Simulation summary

dissociation of rearranged TaBr₅⁺ into TaBr₄ and Br⁺ in the gas phase / ωB97M-V//ωB97X-D3(BJ) (remark: not checked against measurements) / 0 K dissociation energy 5.02 eV
Cl loss from InCl₃(OH₂)⁺ to give InCl₂(OH₂)⁺ in the gas phase / ωB97M-V//ωB97X-D3(BJ) (remark: not checked against measurements) / 0 K dissociation energy 0.77 eV
gas-phase dissociation Ru(C4H6)(CO)2⁺ → Ru(CO)2⁺ + 1,3-C4H6, ligand: butadiene / ωB97M-V//ωB97X-D3(BJ) (remark: not checked against measurements) / 0 K dissociation energy 2.91 eV
gas-phase dissociation Si(OtBu)3⁺ → Si(OtBu)2 + OtBu⁺ (rearranged) / ωB97M-V//ωB97X-D3(BJ) (remark: not checked against measurements) / 0 K dissociation energy 3.41 eV
the gas-phase dissociation MoO(Me-amd)⁺ → MoO⁺ + Me-amd, Me-amd: N,N'-dimethylacetamidinato / ωB97M-V//ωB97X-D3(BJ) (remark: not checked against measurements; a ground state's spin is unsure) / 0 K dissociation energy 5.90 eV
VOBr₃⁻(g) → VBr₃(g) + O⁻(g) / ωB97M-V//ωB97X-D3(BJ) (remark: not checked against measurements; unsure, as CCSD(T) disagrees; the double hybrid and the other functionals disagree) / 0 K dissociation energy 7.54 eV
gas-phase dissociation Co(EtCp)⁺ → Co + EtCp⁺ / ωB97M-V//ωB97X-D3(BJ) (remark: not checked against measurements; unsure, as CCSD(T) disagrees; a ground state's spin is unsure) / 0 K dissociation energy 4.37 eV
gas-phase dissociation Ti(C5Me5)(OMe)2⁺ → Ti(C5Me5)(OMe) + OCH3⁺ (rearranged) / ωB97M-V//ωB97X-D3(BJ) (remark: not checked against measurements) / 0 K dissociation energy 5.60 eV
the gas-phase dissociation InMe2(NH3)⁺ → InMe2⁺ + NH3 / ωB97M-V//ωB97X-D3(BJ) (remark: not checked against measurements) / 0 K dissociation energy 1.29 eV
gas-phase dissociation Ru(PhEt)(chd)⁻ → Ru(chd)⁻ + PhEt, PhEt: ethylbenzene, chd: 1,3-cyclohexadiene / ωB97M-V//ωB97X-D3(BJ) (remark: not checked against measurements; the ion is at best metastable) / 0 K dissociation energy 2.25 eV
PbCl₃⁻(g) → PbCl₂(g) + Cl⁻(g) / ωB97M-V//ωB97X-D3(BJ) (remark: not checked against measurements) / 0 K dissociation energy 2.29 eV
gas-phase dissociation InH2(NMe2)⁺ → InH(NMe2) + H⁺ / ωB97M-V//ωB97X-D3(BJ) (remark: not checked against measurements) / 0 K dissociation energy 9.19 eV
Br loss from IrBr(CO)₃⁺ to give Ir(CO)₃⁺ in the gas phase / ωB97M-V//ωB97X-D3(BJ) (remark: not checked against measurements) / 0 K dissociation energy 2.21 eV
gas-phase dissociation MoO2(NMe2)2⁻ → MoO(NMe2)2 + O⁻ / ωB97M-V//ωB97X-D3(BJ) (remark: not checked against measurements) / 0 K dissociation energy 6.11 eV
gas-phase dissociation Mo(O)Et⁺ (rearranged) → MoO + C2H5⁺ / ωB97M-V//ωB97X-D3(BJ) (remark: not checked against measurements; a ground state's spin is unsure) / 0 K dissociation energy 3.66 eV
the gas-phase dissociation GeCl3(NCO)⁻ → GeCl2(NCO) + Cl⁻ / ωB97M-V//ωB97X-D3(BJ) (remark: not checked against measurements) / 0 K dissociation energy 2.20 eV
reaction SOF₃⁺(g) → SOF₂(g) + F⁺(g) / ωB97M-V//ωB97X-D3(BJ) (remark: not checked against measurements) / 0 K dissociation energy 9.67 eV
O loss from ScO(OH)⁺ to give Sc(OH)⁺ in the gas phase / ωB97M-V//ωB97X-D3(BJ) (remark: not checked against measurements; unsure, as CCSD(T) disagrees) / 0 K dissociation energy 3.98 eV
the gas-phase dissociation GaF2I⁻ → GaFI + F⁻ / ωB97M-V//ωB97X-D3(BJ) (remark: not checked against measurements) / 0 K dissociation energy 3.65 eV
NH₂⁻ + TiCl₂ fragmentation channel of gas-phase TiCl₂(NH₂)⁻ / ωB97M-V//ωB97X-D3(BJ) (remark: not checked against measurements) / 0 K dissociation energy 4.44 eV
gas-phase dissociation SiH(NHMe)⁻ → SiH⁻ + NHMe / ωB97M-V//ωB97X-D3(BJ) (remark: not checked against measurements; more diffuse functions might bind the anion more; the ion is at best metastable) / 0 K dissociation energy 3.10 eV
gas-phase reaction MoOBr₄⁻ → MoOBr₃⁻ + Br / ωB97M-V//ωB97X-D3(BJ) (remark: not checked against measurements; unsure, as CCSD(T) disagrees) / 0 K dissociation energy 2.42 eV
gas-phase dissociation triaz⁺ → (CH3)2CHNNN⁺ + iPr, parent molecule: the neutral radical of the 1,3-diisopropyltriazenido ligand / ωB97M-V//ωB97X-D3(BJ) (remark: not checked against measurements) / 0 K dissociation energy 3.41 eV
reaction CHF₂I⁺(g) → CF₂I(g) + H⁺(g) / ωB97M-V//ωB97X-D3(BJ) (remark: not checked against measurements) / 0 K dissociation energy 7.79 eV
dissociation of Mg(SiH₃)₂⁺ into Mg(SiH₃)⁺ and SiH₃ in the gas phase / ωB97M-V//ωB97X-D3(BJ) (remark: not checked against measurements) / 0 K dissociation energy 0.96 eV
the gas-phase dissociation ZnCl(hfac)⁻ → ZnCl + hfac⁻, hfac: hexafluoroacetylacetonato / ωB97M-V//ωB97X-D3(BJ) (remark: not checked against measurements) / 0 K dissociation energy 2.48 eV
dissociation of Ru(CO)₃(PH₃)⁺ into Ru(CO)₃⁺ and PH₃ in the gas phase / ωB97M-V//ωB97X-D3(BJ) (remark: not checked against measurements; far from the other functionals) / 0 K dissociation energy 2.00 eV
the gas-phase dissociation SiHMeCl⁻ → SiHMe + Cl⁻ / ωB97M-V//ωB97X-D3(BJ) (remark: not checked against measurements) / 0 K dissociation energy 1.79 eV
gas-phase dissociation MoCl3(PMe3)⁺ → MoCl3⁺ + PMe3 / ωB97M-V//ωB97X-D3(BJ) (remark: not checked against measurements) / 0 K dissociation energy 3.89 eV
removal of one neutral SiH₃ fragment from the free Mo(SiH₃)F₅⁻ ion to leave MoF₅⁻ / ωB97M-V//ωB97X-D3(BJ) (remark: not checked against measurements) / 0 K dissociation energy 1.27 eV
dissociation of AcOH⁺ into CH₃CO and OH⁺ in the gas phase, parent molecule: acetic acid / ωB97M-V//ωB97X-D3(BJ) (remark: not checked against measurements) / 0 K dissociation energy 7.19 eV
the gas-phase dissociation Mo(C2H4)(CO)2⁺ → Mo(CO)2 + C2H4⁺ / ωB97M-V//ωB97X-D3(BJ) (remark: not checked against measurements; a ground state's spin is unsure) / 0 K dissociation energy 5.10 eV